1. sapphire (Al2O3), Na_{Al} defect, charge +1, spin 3/2, about C3 symmetry, nucleus: Al with 6 O at 1.85 to 1.97 Å, 2.92 Å from the atom with the most spin, mean of 3 alike: r2SCAN on HSE06 geometries (remark: the ground state is unsure; the isotropic part lacks core polarization) isotropic ²⁷Al hyperfine coupling a -2.55 MHz, axial ²⁷Al hyperfine coupling b (A∥ = a + 2b) 0.24 MHz
2. wurtzite AlN (space group P63mc, hexagonal), O_{N}–O_{N} complex, charge -1, spin 1/2, about C1 symmetry, nucleus: Al with 4 N at 1.87 to 1.90 Å, 3.2 Å from the atom with the most spin: DFT-HSE06 (remark: this charge is never the stable one; the isotropic part lacks core polarization) isotropic ²⁷Al hyperfine coupling a 28.3 MHz, axial ²⁷Al hyperfine coupling b (A∥ = a + 2b) 1.48 MHz